First-principles data

Calculations on acetylacetone (enol) adsorbed on AlN(10-10), with one NH2 on each top Al and one H on each top N (coverage 1.08 per nm², intact) with ωB97M-V//r²SCAN+rVV10 (remark: not checked against measurements; at best metastable, as a reacted form is lower in r2SCAN+rVV10) yield an adsorption energy (negative if bound) of -0.58 eV.